Calculated properties

| formula | symmetry | case | method | mean outward shift of the defect site's first shell of neighbours [Å] | largest shift of a host atom [Å] |
|---|---|---|---|---|---|
| Ba<sub>4</sub>PtPdBr<sub>2</sub> | P2/m, No. 10 | neutral platinum vacancy, 32-atom supercell | r2SCAN | 0.116 | 0.134 |
| Hf<sub>2</sub>Te<sub>3</sub> | R-3, No. 148 | neutral hafnium vacancy (8-fold site), 30-atom supercell | r2SCAN | 0.006 | 0.103 |
| TaW3SSe7 | Cm | neutral Se vacancy (site 2 of 7), 24-atom cell | r²SCAN+rVV10 | -0.133 | 0.168 |
| KAgO<sub>2</sub> | Pmmm, No. 47 | neutral oxygen vacancy, 32-atom supercell | r2SCAN | -0.011 | 0.118 |